Calculations on neutral As on the S site (AsS) (next to 2 As and 1 In) in a sheet of InAsS3 (20-site supercell) with PBEsol+D3(BJ) (remark: doubtful) yield a work function of 5.67 eV.
Calculations on neutral Te on the In site (TeIn) in a sheet of InSb2Te4 (28-site supercell) with PBEsol yield a work function of 4.58 eV.
With HSE06, we obtain for a sheet of W2SeTe3 (remark: doubtful) a work function of 4.49 eV.
With PBEsol, we obtain for TiMo(1 0 0) (space group Pmmn) (t_film = 8.9 Å) a work function of 4.51 eV.
With HISS+SOC, we obtain for a (100) film of BaPdSn3 (thickness ~10 Å, Au replacing the outermost Pd atoms) a work function of 3.83 eV.
Calculations on AgAl5(10-10) (space group P-3m1) (t_film = 9.9 Å) with LDA yield a work function of 4.31 eV.
With r2SCAN, we obtain for the (001) surface of Pt8PdAl2 (space group C2/m) (5.9 Å film) a work function of 4.98 eV.
With PBEsol, we obtain for the (110) surface of AgZnGa (space group I4mm) (12.2 Å film) a work function of 4.34 eV.